DFT results

the reaction Mo((CH3)3CN)2(N(CH3)2)2* → Mo((CH3)3CN)2(CH3NCH2)(N(CH3)2)* + H* on Mo(321) precovered with 3.0 N(CH3)2 per nm², 1.67 nm² cell by optB88-vdW//rev-vdW-DF2 (remark: the same calculation in rev-vdW-DF2 missed its lab check on clean surfaces' barriers; any barrier to entering the layer is left out; further bonds break past the saddle) -> E_TS − E(gas-phase reactant) 0.58 eV